When MgFeF4 [#65] is calculated with DFT-PBEsol, the a-axis lattice constant is 6.671 Å, the unit cell dimension b is 6.813 Å, the c-axis lattice parameter is 3.018 Å, the density is 3.780 g/cm3, the mean NN distance is 1.992 Å and the average distance between Fe and its 6 nearest neighbours is 2.065 Å.
When the (100) surface of YRu2Si2 [I4/mmm] (4.1 Å film) is calculated with DFT-r2SCAN, the surface energy is 2.36 J m-2.
We ran PBE0@PBE on the (010) facet of Cd4S3Se [#8] (film 6.4 angstroms in thickness) and found that its E_vac − E_VBM is 7.03 eV.
When tantalum digermanide (TaGe2) [#180] is calculated with rev-vdW-DF2 (remark: doubtful: it includes the strain energy of another functional's geometry), the ΔE_f is -0.24 eV/atom.